Computed values

Ti6PdAu [Pm-3], Li replacing Pd (LiPd), 1 in 4 by TM → electronic DOS in a window of about ±0.4 eV centered on the Fermi energy 1.247 states/eV per atom
YPdAu4 [R3m], Pt replacing Pd (PtPd), 25% Pt by HLE17 → electronic DOS in a window of about ±0.4 eV centered on the Fermi energy 0.419 states/eV per atom
K2NaCdF6 [I4/m], neutral F vacancy (VF) (4-fold site), 30-atom cell by r2SCAN+SOC (remark: doubtful: the average over energy may be far from the value at the Fermi level itself, and can even change the other way) → electronic DOS in a window of about ±0.4 eV centered on the Fermi energy 0.473 states/eV per atom
TiCo2Al2 [I4/mmm] by DFT-PBEsol → electronic DOS in a window of about ±0.4 eV centered on the Fermi energy 0.936 states/eV per atom, spin polarization near the Fermi level -28.98 %, maximum site-projected spin moment 1.315 Bohr magnetons
L12 AuCu3 [Pm-3m], In substituting for Au, 1 in 8 by mBEEF → electronic DOS in a window of about ±0.4 eV centered on the Fermi energy 0.297 states/eV per atom
TaMo4Si3 [C2/c], neutral Mo-on-Si antisite (next to 8 Mo and 2 Si), 32-atom cell by DFT-r2SCAN → electronic DOS in a window of about ±0.4 eV centered on the Fermi energy 0.622 states/eV per atom
indium antimonide [Cmcm], Co replacing In (CoIn) (site 1 of 2), 16.7% Co by DFT-PBEsol (remark: doubtful: the cells may differ in a second way, such as a distortion that only some of them made, so their differences needn't come from the stated change) → electronic DOS in a window of about ±0.4 eV centered on the Fermi energy 0.519 states/eV per atom
SrSb2 [P2_1/m] by DFT-PBEsol → electronic DOS in a window of about ±0.4 eV centered on the Fermi energy 0.276 states/eV per atom
Sr4Ag6AlGaSn8 [I-42m] by OFR2 (remark: doubtful) → electronic DOS in a window of about ±0.4 eV centered on the Fermi energy 0.273 states/eV per atom
Ta5W6Mo [Immm], neutral Ta on the W site (TaW) (next to 1 Mo and 7 Ta), 24-atom cell by DFT-r2SCAN → electronic DOS in a window of about ±0.4 eV centered on the Fermi energy 0.639 states/eV per atom
LaIr2B2N [I4/mmm], Pb substituting for Ir, 1 in 10 by DFT-PBEsol → electronic DOS in a window of about ±0.4 eV centered on the Fermi energy 0.312 states/eV per atom
FeSi2 [P4/mmm], Sc substituting for Fe, 25% Sc by PBEsol+SOC → electronic DOS in a window of about ±0.4 eV centered on the Fermi energy 0.614 states/eV per atom, total spin moment m_s of the cell 3.573 Bohr magnetons, maximum site-projected spin moment 1.003 Bohr magnetons, highest atom-resolved orbital moment m_L in absolute value 0.011 Bohr magnetons
Sc5Si3 [P6_3/mcm], Zr replacing Sc (ZrSc) (8-fold site), 1 in 30 by DFT-HSE06 → electronic DOS in a window of about ±0.4 eV centered on the Fermi energy 0.439 states/eV per atom
YHfCo4 [F-43m], Ca substituting for Y, 1 in 4 by DFT-r2SCAN → electronic DOS in a window of about ±0.4 eV centered on the Fermi energy 0.802 states/eV per atom, spin polarization near the Fermi level -39.84 %, maximum site-projected spin moment 1.326 Bohr magnetons
Ca2AgAl7 [C222] by DFT-r2SCAN → electronic DOS in a window of about ±0.4 eV centered on the Fermi energy 0.243 states/eV per atom
LaScCu4 [P6/mmm] by HSEsol → electronic DOS in a window of about ±0.4 eV centered on the Fermi energy 0.558 states/eV per atom